DFT results

When the (110) surface plane of tetragonal GeSi₃ [I4̄2d] (7.8 Å thick hydrogen-passivated film) is calculated with TASK, the IP is 4.75 eV.

We ran HSE on the (001) surface plane of monoclinic BaSnO₃ (barium stannate) [C2/c] (t_film = 11.0 Å) and found that its IP is 5.53 eV. When BaSnO3 (Pm-3m) is measured, the ionisation energy is 7.01 eV.

When the (110) surface plane of orthorhombic CdCu₂SiS₂Se₂ [Fmm2] (t_film = 13.9 Å) is calculated with HISS, the IP is 6.61 eV.

When the (110) surface plane of triclinic copper tungstate (t_film = 6.9 Å) is calculated with HSE (remark: not the ground state), the IP is 7.92 eV.

When a (11-20) film of YTlGeBr6 (about 14 Å thick (on the ordered crystal's own axes), with Cl for the outermost Br) is calculated with r²SCAN, the IP is 6.67 eV.

When a 2D form of tetragonal CrCu₂Se₄ [I4̄2m] (layer count 3) is calculated with HISS, the IP is 5.66 eV.

We ran HISS on the (100) surface plane of monoclinic Zn₂Cd₃S₅ [C2] (t_film = 4.5 Å) and found that its IP is 7.24 eV.

We ran HSE on the (100) surface plane of orthorhombic CsO₂Cl [Cmcm] (t_film = 12.9 Å) and found that its IP is 5.79 eV.

We ran GGA-PBEsol on a (001)-oriented slab of NbRhO₄ (thickness ≈ 13 Å, indices referred to the ordered cell) and found that its IP is 5.80 eV.

We ran HSEsol on the (010) surface plane of monoclinic InHg₂AgS₄ [Cm] (t_film = 8.2 Å) and found that its IP is 6.25 eV.

We ran HISS on the (010) surface of SrCa4O5 [C2/m] (5.1 Å film) and found that its IP is 4.38 eV.

We ran r2SCAN+D3(BJ) on a 2D form of monoclinic SbSe₂ [C2/m] (layer count 2) and found that its IP is 5.03 eV.

We ran r²SCAN on the (110) surface plane of cubic MgBa₂SO₆ [Fm3̄m] (t_film = 11.0 Å) and found that its IP is 5.17 eV.

When a 2D form of SiC (silicon carbide) is calculated with LDA, the IP is 5.27 eV.

We ran HISS on a (110)-oriented slab of K₄RbF₅ (approx. thickness: 11 Å, orientation: {321} (parent cubic basis), substitution: Na for outermost K) and found that its IP is 8.09 eV.

When the (112̄0) surface plane of rhombohedral BiScSr₂O₆ [R3̄] (t_film = 5.8 Å) is calculated with GGA-PBEsol, the IP is 5.55 eV.